First-principles data

Formula, Space group, Case, Functional, Remark, Result, expt.
AlBN2, P3m1, ε_biax = -0.5% in the (0001) plane, HSE06, -, calculated bandgap 5.58 eV, -
SrRh2B2N, I4/mmm, -, PBEsol, -, electronic density of states near the Fermi level (within about 0.2 eV) 0.262 states/eV per atom; G_VRH 76.32 GPa; Young's modulus (Voigt–Reuss–Hill average) 202.1 GPa; elastic stiffness c11 248.8 GPa; elastic stiffness c12 183.7 GPa; elastic stiffness c13 130.2 GPa, -
MnCo3Ni, Cm, -, MACE-MPA-0 (machine-learned potential), -, compression modulus 155 GPa, -
In8NP7, P-4m2, -, GW (G0W0@r²SCAN), -, calculated Eg^dir 0.531 eV, -
InGa3N4, Pmm2, -, LDA, doubtful: it includes the strain energy of another functional's geometry, ΔEf -0.76 eV/atom, -
CdZnSn, P6_3mc, -, PBEsol, -, calculated bandgap 0.00 eV, -
PbSi4C2Ge3, Imm2, -, MACE-MPA-0 (machine-learned potential), without LO-TO splitting, top zone-centre optical mode 611 cm^-1, -
ZrTi2S3Se3, P3m1, -, rVV10, -, V/N 22.3 Å^3/atom, -
CoAl5, I4/mcm, -, HSE06, doubtful: it includes the strain energy of another functional's geometry, ΔEf -0.21 eV/atom, -
BaFe2Se4, I4/m, -, HSE06, not the ground state; doubtful: it includes the strain energy of another functional's geometry, ΔEf -0.83 eV/atom, -
Mn2AlGe, I4mm, -1% axial strain in the [110] direction, r2SCAN, without LO-TO splitting, top zone-centre optical mode 440 cm^-1, -
wurtzite mercury(II) sulfide, -, -, HSE06, doubtful: it includes the strain energy of another functional's geometry, ΔEf -0.21 eV/atom, HgS (phase not stated): formation enthalpy = -58.2 kJ/mol (298 K)
InBiO3, R-3, -, SCAN0, -, calculated Eg^dir 3.788 eV, -
Hg3Mg2Se5, R3m, -, HSE06, -, calculated Eg^dir 0.614 eV, -
YZn2Al3, P6/mmm, -, PBEsol, -, compression modulus 84 GPa, -
Mg2ZnS2Se, Cmc2_1, -, r²SCAN+D4, -, electron band mass 0.23 m_0, -